DFT results

crystal & space group & system & functional & remark & defect formation energy [eV] \\
\hline
Y4AlS3 & Cmmm & neutral yttrium monovacancy (next to 2 Al and 4 S), 32-atom cell, μ_i = μ_i(pure element) & MACE-MPA-0 (machine-learned potential) & - & 1.93 \\
HfNb2AlC2 & P6_3/mmc & neutral oxygen at an interstitial site, 48-atom cell, μ_i = μ_i(pure element) & N12 & doubtful: it includes the strain energy of another functional's geometry & -2.15 \\
PbSn4Se5 & C2/m & neutral Pb-on-Se antisite (next to 2 Pb and 4 Sn), 30-atom cell, from the pure elements & DFT (LDA) & doubtful: it includes the strain energy of another functional's geometry & 2.01 \\
NbMoN & P4/nmm & neutral niobium monovacancy, 24-atom cell, μ_i = μ_i(pure element) & DFT (r2SCAN) & - & 3.35 \\
LaZrGe & I4/mmm & neutral germanium monovacancy, 30-atom cell, μ_i = μ_i(pure element) & vdW-DF-cx & doubtful: it includes the strain energy of another functional's geometry & 3.53 \\
Hf4BC3 & Pm-3m & neutral hafnium monovacancy (next to 6 C), 32-atom cell, μ_i = μ_i(pure element) & DFT-PBEsol & - & 9.99 \\
Hf3MnIr2 & P4/mmm & neutral manganese monovacancy, 24-atom cell, μ_i = μ_i(pure element) & MACE-MPA-0 (machine-learned potential) & - & 1.44 \\
Ba4CaSn3O12 & Im-3m & neutral calcium-on-tin antisite defect, 40-atom cell, μ_i = μ_i(pure element) & PET-OMat-S (machine-learned potential) & - & 1.71 \\
digallium pentatelluride & C2/m & neutral tellurium monovacancy (4-fold site), tellurium-rich, 35 atoms/cell & HSE06+D3(BJ) & doubtful: it includes the strain energy of another functional's geometry & 2.20 \\
YCu3Al2 & Cmcm & neutral Y-on-Al antisite, 24-atom cell, from the pure elements & hybrid DFT (HSE06) & doubtful: it includes the strain energy of another functional's geometry & 2.51 \\
Sc3Pd12Sn & P4/mmm & neutral palladium monovacancy (site 5 of 5), 32-atom cell, μ_i = μ_i(pure element) & TM & doubtful: it includes the strain energy of another functional's geometry & 1.81 \\
ZrSb & Cmcm & neutral Sb vacancy (9-fold site), 36-atom cell, Sb-rich & hybrid DFT (HSE06) & doubtful: it includes the strain energy of another functional's geometry & 3.17 \\
BaMg8Al4 & I4/mmm & neutral Mg vacancy (10-fold site), 52-atom cell, from the pure elements & PET-MAD-S 1.6 (machine-learned potential) & - & 0.98 \\
Ti2MnRh2CuGa2 & P-4m2 & neutral Cu vacancy, 32-atom cell, from the pure elements & DFT-PBEsol & - & 0.43 \\
Ti5Nb2C6N & P1 & neutral nitrogen-on-carbon antisite defect (site 4 of 6), 28-atom cell, μ_i = μ_i(pure element) & PET-OMAD-S (machine-learned potential) & - & -1.87 \\
HfTi4C5 & C2/m & neutral titanium monovacancy (site 1 of 2), 30-atom cell, μ_i = μ_i(pure element) & hybrid DFT (HSE06) & doubtful: it includes the strain energy of another functional's geometry & 10.27 \\